Simulation summary

Formula; Space group; Case; Theory; Remark; Result
w-InN; -; [1-100]–[11-20] shear strain: +1.12%; LDA; -; "strain energy per atom 0.289 meV/atom; τ_shear 0.550 GPa"
orthorhombic Mn3CdO4; #47; -; PBEsol; not the ground state; computed bandgap 0.00 eV
triclinic ordered PtSe0.125S0.875; #1; uniaxial [010] strain of +0.8%; GFN1-xTB (tight binding); -; cell volume per atom 18.0 Å^3/atom
hexagonal ordered SrZnGe0.5Sn0.5; #187; -; PET-OMat-S (machine-learned potential); -; "polycrystalline shear modulus in the Voigt-Reuss-Hill approximation 28.25 GPa; Young's modulus (Voigt–Reuss–Hill average) 68.14 GPa; C11 100.3 GPa; C12 20.42 GPa; C13 24.64 GPa; C33 39.36 GPa"
rhombohedral SrPbCl6; #148; -; r2SCAN; -; formation energy from the elements -1.51 eV atom⁻¹
Ca2PdIrIn; Pmmm; -; r2SCAN; doubtful: the average over energy may be far from the value at the Fermi level itself, and can even change the other way; mean density of states in a window of roughly ±0.4 eV centred on EF 0.423 states/eV per atom
orthorhombic La4Ir3Ge; #25; -; r2SCAN; -; cell volume per atom 24.8 Å^3/atom
trigonal Ca3Cu2Hg2P4; #164; -; r2SCAN; -; lowest zone-center optical phonon frequency (negative if imaginary) 31.69 cm-1